{"formula": "monoclinic HfO2", "sg": "P21/c", "case": "C on O's site next to W on Hf's site, charge -2, spin 1, on the O site with 4 Hf at a mean 2.20 Å, about C1 symmetry, nucleus: Hf with 7 O at 2.03 to 2.27 Å, 3.92 Å from the atom with the most spin", "xc": "HSE06", "N↑ − N↓ in the atom's Voronoi cell [electrons]": 0.008, "integrated d spin density inside the atomic PAW sphere [electrons]": 0.008}